DFT results

PET-OMat-S (machine-learned potential) gives Bi₃Sb₂Te [P3̄m1] (remark: doubtful: it relaxed to a cell whose proportions differ from the given one's by over 8%) a GH of 16.48 GPa, a VRH-averaged elastic modulus E of 44.32 GPa, an elastic modulus C11 of 76.85 GPa, an elastic modulus C12 of 42.27 GPa, an elastic modulus C13 of 39.21 GPa and an elastic modulus C33 of 48.86 GPa.
PET-OMAD-S (machine-learned potential) gives BaPbTe₂ [R3̄m] a GH of 17.11 GPa, a VRH-averaged elastic modulus E of 44.04 GPa, an elastic modulus C11 of 55.94 GPa, an elastic modulus C12 of 18.33 GPa, an elastic modulus C13 of 28.82 GPa and an elastic modulus C33 of 46.07 GPa.
PET-MAD-S 1.6 (machine-learned potential) gives Cu₂HgSiSeS₃ [Cm] a GH of 26.71 GPa, a VRH-averaged elastic modulus E of 71.11 GPa, a highest zone-center phonon frequency of the computed cell of 474.2 cm⁻¹, a ΔH_mix relative to Cu₂HgSiS₄ (I4̄2m) and Cu₂HgSiSe₄ (I4̄2m) of 3.736 meV per atom, a Poisson's ratio (Hill) of 0.331 and a longitudinal acoustic velocity (polycrystalline average) of 4.380 km/s.
PET-OMat-S (machine-learned potential) predicts that Hg₆S₃Se₂Te [R3m] has a GH of 14.67 GPa, a VRH-averaged elastic modulus E of 39.40 GPa, an elastic modulus C11 of 61.84 GPa, an elastic modulus C12 of 33.66 GPa, an elastic modulus C13 of 28.02 GPa and an elastic modulus C33 of 73.88 GPa.
PET-OMat-S (machine-learned potential) predicts that Ni₈Ga [I4/mmm] has a GH of 80.56 GPa, a VRH-averaged elastic modulus E of 212.4 GPa, an elastic modulus C11 of 329.5 GPa, an elastic modulus C12 of 93.13 GPa, an elastic modulus C13 of 162.4 GPa and an elastic modulus C33 of 258.4 GPa.
PET-OMAD-S (machine-learned potential) predicts that Ca₄PAsBr₂ [P2/m] has a GH of 21.60 GPa, a VRH-averaged elastic modulus E of 53.53 GPa, a Poisson's ratio (Hill) of 0.239, a longitudinal acoustic velocity (polycrystalline average) of 4.365 km/s, a transverse elastic wave velocity in the polycrystal of 2.555 km/s and a Debye temperature ΘD from the average sound velocity of 282.1 K.
PET-MAD-S 1.6 (machine-learned potential) predicts that K₂LiF₃ [C2/c] has a GH of 18.93 GPa, a VRH-averaged elastic modulus E of 47.87 GPa, a highest zone-center phonon frequency of the computed cell of 403.8 cm⁻¹, a Poisson's ratio (Hill) of 0.265, a longitudinal acoustic velocity (polycrystalline average) of 4.877 km/s and a transverse elastic wave velocity in the polycrystal of 2.759 km/s.
MACE-MPA-0 (machine-learned potential) predicts that Mg₅CdHfO₈ [Immm] has a GH of 69.73 GPa, a VRH-averaged elastic modulus E of 175.6 GPa, a highest zone-center phonon frequency of the computed cell of 645.1 cm⁻¹, a ΔH_mix relative to Mg₆HfO₈ (Fm3̄m) and Cd₆HfO₈ (Fm3̄m) of 23.67 meV per atom, a Poisson's ratio (Hill) of 0.259 and a longitudinal acoustic velocity (polycrystalline average) of 6.403 km/s.